1. bare Si0.5Ge0.5(100), with buckled dimers (p(2×2)) versus amorphous SiO2 with 4.1 OH per nm², initial uptake of Ge2H6 with no inhibitor, p_precursor = 10 Pa: transition-state theory on optB88-vdW//r²SCAN+rVV10 (no better than guessing on published processes) (remark: r2SCAN+rVV10 missed its lab check on sticking probabilities; first steps on ideal surfaces, not a film's selectivity; one patch of a glass that a learned potential made; the limits are for a further step that takes 1 s or no time; the slab has a lower form; this approach missed its lab check on selectivity; uptake on bare SiGe may be too low) low end of the range for log10 of the rate of uptake on bare SiGe normalised to that on SiO2 at 400 °C 8.2, low end of the range for log10 of the rate of uptake on bare SiGe normalised to that on SiO2 at 500 °C 5.5, low end of the range for log10 of the rate of uptake on bare SiGe normalised to that on SiO2 at 600 °C 4.5, log10 relative uptake rate on bare SiGe vs. SiO2 at 400 °C (upper limit) 9.7, log10 relative uptake rate on bare SiGe vs. SiO2 at 500 °C (upper limit) 8.4, log10 relative uptake rate on bare SiGe vs. SiO2 at 600 °C (upper limit) 7.4